- elementary step Al(N(CH3)2)(Cp)* → Al(N(CH3)2)* + (Cp)* on the mixed Al/Ru termination of RuAl(110): RPBE//rev-vdW-DF2 (remark: an adsorbate's ring lies on the surface, and has nearly left its metal; the top lies below the separated reactants or products) activation energy (E_a) relative to the adsorbed reactant state -0.03 eV
- gaseous Me-amd, name: the neutral radical of the N,N'-dimethylacetamidinato ligand: binary-encounter-Bethe (BEB) theory on G0W0 levels//ωB97X-D3(BJ) (remark: not checked against measurements) total electron ionization cross section at 10 eV 0.0540 Å², total electron ionization cross section at 12 eV 0.616 Å², total electron ionization cross section at 15 eV 1.87 Å², total electron ionization cross section at 20 eV 5.19 Å², total electron ionization cross section at 30 eV 10.2 Å², total electron ionization cross section at 50 eV 14.4 Å²
- the reaction SiBr3* → SiBr2* + Br* on Sc/Si-terminated ScSi(010) (axes c < a < b): RPBE//rev-vdW-DF2 (remark: further bonds break past the saddle) activation energy (E_a) relative to the adsorbed reactant state 0.03 eV
- surface step H2* → 2 H* over mixed Al/Co-terminated CoAl(110) carrying 7.7 Cl per nm², 0.91 nm² cell: rev-vdW-DF2 (remark: this method missed its lab check on clean surfaces' barriers; the program warned about an electronic state) reverse activation barrier from the separately adsorbed products 2.13 eV, transition-state energy referenced to the vapor-phase reactant 1.14 eV
- MgO (Fm-3m), Sc on Mg's site next to a vacancy of Mg, charge +1, spin 1, about C2v symmetry, nucleus: Mg with 6 O at 2.06 to 2.12 Å, 2.12 Å from the atom with the most spin: r2SCAN on HSE06 geometries (remark: HSE06, which gave the structure, may spread the hole too far) ²⁵Mg NQCC -1.25 MHz, integrated spin magnetization in the atom's Voronoi volume -0.009 electrons
- wurtzite beryllium monoxide (#186), fluorine-for-oxygen substitution (F_O), net spin 0 μB at charge -1 and 1 μB at charge -2: DFT-r2SCAN (remark: one charge is never the lowest (negative U); one charge would lose its carrier to a band; from an extrapolated curve; such barriers missed their lab check, and real ones can be far lower) Marcus barrier for electron capture in charge state -1 0.44 eV
- amorphous phase of In-Ga-Zn-O with 3:1:1 cation stoichiometry, O atom (bonded to 2 In, 1 Ga and 1 Zn; 2.54 Å from the defect) at an O vacancy with one H 2.2 Å away (charge -1; as H on metal; the missing O was bonded to 2 In and 1 Zn; the metals nearest to the vacant site are In at 1.6 Å, Zn at 1.7 Å, In at 2.4 Å, Ga at 3.3 Å and In at 3.5 Å): DFT-r2SCAN (remark: not checked against measurements; a learned potential made the glass; it may ionize in a larger cell; metals trap two of the electrons, and in HSE06 such forms are almost never as stable as charge +1; without the cell's charged background, about 0.2 eV higher per unit of positive charge; with the core hole its sign may differ) O 1s BE shift (initial state only) vs. mean O BE of the defect-free film 0.09 eV, O 1s binding energy shift in the initial-state approximation, relative to the same atom without the defect -0.21 eV
- surface-bound CH3O on the (100) facet of iridium, 1.19 nm² cell: RPBE//rev-vdW-DF2 mean energy of formation per adspecies at a surface density of 0.8 nm⁻², relative to CH4(g), H2O(g) and H2(g) 1.40 eV, mean energy of formation per adspecies at a surface density of 2.5 nm⁻², relative to CH4(g), H2O(g) and H2(g) 1.43 eV, mean energy of formation per adspecies at a surface density of 4.2 nm⁻², relative to CH4(g), H2O(g) and H2(g) 1.50 eV, mean energy of formation per adspecies at a surface density of 5.0 nm⁻², relative to CH4(g), H2O(g) and H2(g) 1.53 eV, mean energy of formation per adspecies at a surface density of 6.7 nm⁻², relative to CH4(g), H2O(g) and H2(g) 1.61 eV, mean energy of formation per adspecies at a surface density of 7.6 nm⁻², relative to CH4(g), H2O(g) and H2(g) 1.77 eV